Calculated properties

| Formula | Symmetry | Method | Remark | Formation energy per atom [eV/atom] |
|---|---|---|---|---|
| AsGe2PSe2 | P-1 | r²SCAN | doubtful: it includes the strain energy of another functional's geometry | -0.13 |
| IrMgRhSc | F-43m | HSE | doubtful: it includes the strain energy of another functional's geometry | -0.94 |